PBEsol run on Au₂AlInS₄ (P222₁) finished: volumetric mass density = 6.283 g/cm3, average nearest-neighbour interatomic distance = 2.350 angstrom, cell length a = 5.750 angstrom, b = 11.04 angstrom, c lattice constant = 5.529 angstrom, average distance from the Al site to its 4 nearest neighbors = 2.278 angstrom
TASK run on Zr₃Pt₂NiSi₃ (Imm2), constrained to the Ti₃Pt₂NiSi₃ lattice finished: harmonic mean of the directional hole effective masses = 1.001 m0
optB88-vdW run on C₁₀H₆Br₂AgI₄N₂ (P1̄) (remark: doubtful: it includes the strain energy of another functional's geometry) finished: ΔH_f = -0.01 eV per atom
rVV10 run on B2 CoFe (Pm-3m), +0.8% uniaxial strain along [001] finished: density of electronic states g(E) within roughly 0.2 eV on either side of the Fermi level = 0.817 states/eV per atom, mean Fermi velocity ⟨v_F⟩ = 3.670 10⁵ m/s, spin polarization P close to the Fermi level = -60.93 %, maximum atom-resolved spin moment = 2.786 Bohr magnetons, MCA energy (positive for easy-axis anisotropy) = 0.012 meV per atom, magnetocrystalline anisotropy energy density (positive for an easy axis) = 0.171 MJ/m³; vs observed: unstrained Fe0.5Co0.5 (alloy): magnetic anisotropy constant = -0.0068 MJ/m³ (293 K, K1; composition in %); unstrained CoFe (Pm-3m): ordered moment = 2.9 μB (for Fe)
SevenNet-0 (machine-learned potential) run on Hg2Zn3Se5 (R3m) finished: bulk modulus B_0 = 49 GPa
r2SCAN run on MgPtPd₂ (P4/mmm) finished: cell length a = 3.952 angstrom, c lattice constant = 3.889 angstrom, volumetric mass density = 11.82 g/cm3, average nearest-neighbour interatomic distance = 2.772 angstrom
PBEsol run on Mg₂GeO₄ (Cmc2₁) finished: ΔH_f = -2.36 eV per atom
OFR2 run on TiOsFeAl (F-43m) finished: cell volume per atom = 13.2 Å³/atom
PBEsol run on In₃Al₂PSb₄ (Cm) finished: min. optical phonon freq. at Γ (imag. as negative) = 35.10 1/cm
PBEsol run on Mg₂AgAlSe₄ (I4̄2m) finished: ΔH_f = -0.90 eV per atom
r2SCAN+rVV10 run on CdPbMg₂O₄ (Pmm2) finished: volumetric mass density = 5.616 g/cm3, average nearest-neighbour interatomic distance = 2.062 angstrom, cell length a = 5.733 angstrom, b = 5.803 angstrom, c lattice constant = 3.842 angstrom, average distance from the Pb site to its 4 nearest neighbors = 2.379 angstrom
r2SCAN run on HfZrMo4O16 (Pm), +1.6% biaxial strain in the (001) plane finished: E_strain = 2.827 meV per atom, mean biaxial stress (tension positive) = 1.710 GPa
PBEsol run on epsilon-CoSi finished: longitudinal acoustic velocity (polycrystalline average) = 7.751 km s⁻¹, aggregate shear-wave velocity V_S = 4.319 km s⁻¹, θ_D from elastic constants = 653.0 K; vs observed: Debye temperature = 625 K (B20, from elastic constants)
r2SCAN+rVV10 run on C₆H₁₁F₆N₂P (P2₁/c), external pressure of 2 GPa finished: electron band mass = 3.35 m0
r2SCAN run on CdBiAsO5 (P-1), +1.5% biaxial strain in the (001) plane finished: E_strain = 1.787 meV per atom, mean biaxial stress (tension positive) = 1.554 GPa
EAM (force field) run on PtCoAl (P6̄2m) finished: cell volume per atom = 14.0 Å³/atom
BLYP run on V₄CrMn (P4/mmm) finished: density of electronic states g(E) within roughly 0.2 eV on either side of the Fermi level = 0.845 states/eV per atom
HSE06 run on RbCo₂Se₂ (I4/mmm), constrained to the CsCo₂Se₂ lattice finished: calculated energy band gap = 0.00 eV
PET-MAD-S 1.6 (machine-learned potential) run on Li₂ZnSiS₂Te₂ (C2) finished: Hill-averaged shear modulus G_H = 20.31 GPa, E_VRH = 51.96 GPa, isotropic Poisson ratio (VRH) = 0.279, longitudinal acoustic velocity (polycrystalline average) = 4.183 km s⁻¹, aggregate shear-wave velocity V_S = 2.315 km s⁻¹, θ_D from elastic constants = 268.6 K
WC+SOC run on AlB₂P₂Sb (P3m1) (remark: doubtful: the gap is so narrow that the bands may be inverted) finished: electron band mass = 0.36 m0
MACE-MPA-0 (machine-learned potential) run on CrCo₄ (I4/m) finished: ΔH_f = 0.06 eV per atom
PBEsol run on TaCo6Ge5 (Cmmm) finished: magnetic moment = 0.17 μ_B/atom
PBEsol run on V₂FeCo₃ (C2) finished: calculated energy band gap = 0.00 eV
PBEsol+D3(BJ) run on In₄NAs₃ (Pmm2) finished: density of electronic states g(E) within roughly 0.2 eV on either side of the Fermi level = 0.047 states/eV per atom